Computed values

r²SCAN + transition-state theory with a kT/h prefactor run on Si dangling bond back-bonded to three Si atoms near the interface of a Si(001)/SiO2/HfO2 stack, 0.4 Å into the Si from interface 1, the upper (001) face of Si against SiO2, total charge +1, reaction: Si-H → bare Si + H in a nearby bond (remark: one path at one site in one model; the products have a lower arrangement; the same calculation in HSE06 missed its lab check) finished: log10(k_reverse [s⁻¹]) at 125 °C, incl. ZPE = 6.7, log10(k_reverse [s⁻¹]) at 400 °C, incl. ZPE = 9.4
HISS + transition-state theory with a kT/h prefactor run on V_O defect in the interface region of a-HfO2 on a-In2O3, 6.5 Å into the amorphous In2O3 from interface 1, total charge +2, reaction: H in the O vacancy + H on a nearby anion → the vacancy + H2 (remark: one path at one site in one model; may include a change elsewhere in the stack; the products have a lower arrangement; not checked against measurements) finished: log10(k_reverse [s⁻¹]) at 125 °C, incl. ZPE = 4.0, log10(k_reverse [s⁻¹]) at 400 °C, incl. ZPE = 7.9